At the HSE06@PBE level, LiNbO3-type lithium metatantalate shows a calculated smallest direct gap of 5.683 eV. In experiments on it, the smallest direct gap is 4.9 eV (298 K).